Calculations on ZrTaMn<sub>2</sub> (space group P4/mmm) with DFT (r2SCAN) yield a ratio of absorption cross-section to particle volume for a small sphere suspended in water at wavelengths of 400 to 700 nm of 8.2 μm²/μm³ and a ratio of absorption cross-section to particle volume for a small sphere suspended in water at wavelengths of 700 to 1350 nm of 5.4 μm²/μm³.
Calculations on Y<sub>5</sub>IrCu<sub>4</sub> (space group P4/mmm) with DFT (r2SCAN) yield a ratio of absorption cross-section to particle volume for a small sphere suspended in water at wavelengths of 400 to 700 nm of 27 μm²/μm³ and a ratio of absorption cross-section to particle volume for a small sphere suspended in water at wavelengths of 700 to 1350 nm of 7.4 μm²/μm³.
Calculations on YRh2Si (space group P63/mmc) with DFT (r2SCAN) yield a ratio of absorption cross-section to particle volume for a small sphere suspended in water at wavelengths of 400 to 700 nm of 17 μm²/μm³ and a ratio of absorption cross-section to particle volume for a small sphere suspended in water at wavelengths of 700 to 1350 nm of 3.5 μm²/μm³.
Calculations on Sr<sub>4</sub>Mg<sub>3</sub>Ga<sub>2</sub> (space group C2/m) with DFT (r2SCAN) yield a ratio of absorption cross-section to particle volume for a small sphere suspended in water at wavelengths of 400 to 700 nm of 30 μm²/μm³ and a ratio of absorption cross-section to particle volume for a small sphere suspended in water at wavelengths of 700 to 1350 nm of 5.7 μm²/μm³.